Calculated properties

| Compound | Symmetry | Functional | Remark | E_mix (ref. PdSe₂ and PtSe₂, both Pbca) [meV atom⁻¹] |
|---|---|---|---|---|
| PdPtSe4 | P21/c | GGA-PBEsol | doubtful: the cell and its end members may not have kept one structure | -0.248 |
| rhombohedral PdPt₃Se₈ | R3̄ | LDA | doubtful: it includes the strain energy of another functional's geometry | -2.879 |